DFT results

[LAK on r2SCAN geometries] a-InGaZnO (In:Ga:Zn = 1:4:1), H atom (of a hydroxyl; nearest O at 0.970 and 2.42 Å; its O has In at 2.16 Å (which has 6 O), In at 2.45 Å (6 O)) at interstitial H (charge +1; as a hydroxyl; nearest metals In at 2.5 Å, In at 2.7 Å, Ga at 3.0 Å, In at 3.2 Å and In at 3.3 Å) (remark: such values missed their lab check, which had only other elements; a learned potential made the glass): ²H QCC (C_Q) = 0.289 MHz, electric-field-gradient (EFG) asymmetry η = 0.09
[PBEsol + a Boltzmann size-effect model] PbTi₂C MAX phase, monocrystalline, zero surface specularity, mean over crystallographic orientations (remark: not checked against measurements; its bulk resistivity comes from a calculation that missed its lab check): ρ_film (5 nm, 295 K) = 42.9 μΩ-cm, ρ_film (10 nm, 295 K) = 33.7 μΩ-cm, ρ_film (20 nm, 295 K) = 28.9 μΩ-cm, ρ_film (50 nm, 295 K) = 26.2 μΩ-cm
[HSE06] monoclinic hafnium oxide (space group No. 14), substitutional Ni on the Hf site (Ni(Hf)), charge +1, spin 1/2, about C1 symmetry, nucleus: O with 1 Ni at 1.95 Å and 2 Hf at 2.37 to 2.40 Å, with the most spin (remark: a lower, rearranged state exists; the ground state is unsure): isotropic ¹⁷O hyperfine constant A_iso = -58.1 MHz, axial component of the ¹⁷O hyperfine tensor, (A∥ − A_iso)/2 = -131 MHz, eQV_zz/h at the ¹⁷O nucleus = -13.2 MHz, EFG asymmetry (Vxx − Vyy)/Vzz = 0.78, ∫(ρ↑ − ρ↓) dV over the atom's Voronoi cell = 0.921 electrons, s-projected spin magnetization within the atom's PAW sphere = 0.014 electrons
[RPBE//rev-vdW-DF2] reaction Me-amd* + O* → CH3NC(CH3)NCH2* + OH* on Rh(111), Me-amd: N,N'-dimethylacetamidinate (remark: not checked against measurements): energy change of the surface reaction, each species adsorbed on its own = 0.19 eV
[transition-state theory on rev-vdW-DF2//r2SCAN+rVV10] amorphous MoO₃ with 4.1 × 10¹⁴ OH/cm² (model of Mo native oxide), reaction C6H6N* + H2O → aniline + OH* at a full inhibitor layer of aniline (bound by aniline + OH* → C6H6N* + H2O; 2.7 per nm²), supercell area 1.46 nm², p_gas = 10 Pa (remark: r2SCAN+rVV10 missed its lab check on layers' densities and losses; from a constrained structure, not a true saddle; one patch of a glass that a learned potential made; with estimated vibrations): Arrhenius activation energy Ea with the adsorbed state as initial state, T = 250 °C = 0.60 eV, log10 of the first-order rate constant for reaction of the adsorbed species, in s⁻¹, at 250 °C = 9.3, log10 of the reactive sticking coefficient at 250 °C = -3.8
[PBEsol (partly with r2SCAN force constants) + T-matrix and Boltzmann transport] zinc oxide, substitutional Ca on the Zn site (Ca(Zn)), defect charge q = 0, n_def = 1 × 10^20 cm^-3, orientation-averaged (remark: the same calculation in r2SCAN missed its lab check): lattice thermal conductivity κL at 200 K = 58.8 W/mK, lattice thermal conductivity κL at 400 K = 27.4 W/mK, lattice thermal conductivity κL at 600 K = 17.0 W/mK
[scalar-relativistic CCSD(T)] isolated neutral Li–Zr atom pair, lowest state identified, atoms colliding head-on, vs. initial relative kinetic energy (remark: not checked against measurements): classical turning point at 1 eV = 1.890 Å, classical turning point at 3 eV = 1.586 Å, classical turning point at 10 eV = 1.264 Å, classical turning point at 30 eV = 1.003 Å, classical turning point at 100 eV = 0.719 Å, classical turning point at 300 eV = 0.501 Å
[r2SCAN (VASP)] Si (space group Fd-3m), As on Si's site at the intrinsic stacking fault on (111), charge +1 (remark: not checked against measurements; may be wrong, to judge by measurements): segregation energy at the site closest to the fault plane (negative = bound) = -0.001 eV, ΔE_seg (most favorable site near the fault, negative = segregation favored) = -0.007 eV